Calculated properties

Au1 Ba1 Ge2 in Cmcm, #63 / DFT (r2SCAN) / DOS at the Fermi level: 0.40 per eV per atom
P2 S1 Sc3 in P-3m1, #164 / DFT (r2SCAN) / DOS at the Fermi level: 0.25 per eV per atom
Ca1 Ni14 Y3 in R3m, #160 / DFT (r2SCAN) / DOS at the Fermi level: 0.76 per eV per atom
Ag1 Ir1 O6 V1 in P-31c, #163 / DFT (r2SCAN) / DOS at the Fermi level: 0.21 per eV per atom
Ba1 Ir2 Si2 Sr1 in P4mm, #99 / r2SCAN+rVV10 / DOS at the Fermi level: 0.48 per eV per atom
Si1 Te4 Y5 in I4/m, #87 / r2SCAN+rVV10 / DOS at the Fermi level: 0.48 per eV per atom
Ge2 Rh2 U1 in I4/mmm, #139 / DFT (r2SCAN) / DOS at the Fermi level: 0.71 per eV per atom
Ba1 Pd2 Sn2 in C2/m, #12 / DFT (r2SCAN) / DOS at the Fermi level: 0.51 per eV per atom
Sm2MgGe2 in P4/mbm / DFT (r2SCAN) / DOS at the Fermi level: 0.30 per eV per atom
Ag1 Eu1 P1 in P63/mmc, #194 / DFT (r2SCAN) / DOS at the Fermi level: 0.13 per eV per atom
As1 La1 Pd1 in P63/mmc, #194 / DFT (r2SCAN) / DOS at the Fermi level: 0.11 per eV per atom
Si1 Te1 Th1 in I4/mmm, #139 / r2SCAN+rVV10 / DOS at the Fermi level: 0.20 per eV per atom